{"formula": "fully CH3-passivated Si(111) (one group on each first-layer atom)", "case": "band of the antisymmetric C-H stretch of CH3 bonded to Si (18 modes per cell), 1.2 nm² supercell", "xc": "rev-vdW-DF2", "remark": "not checked against measurements", "infrared intensity (per cell, field normal to the surface) [km/mol]": 0.3}
{"formula": "α-cristobalite SiO2(101) with a single-silanol density of 4.9 nm⁻²", "case": "band of the scissor of SiH2 bonded to I and O (one mode per cell) at the reacting site after the step O-H* + SiH2I2 → O-SiH2I* + HI, 1.6 nm² supercell", "xc": "r2SCAN+rVV10", "remark": "not checked against measurements; the product may have lower forms", "infrared intensity (per cell, field normal to the surface) [km/mol]": 8.7}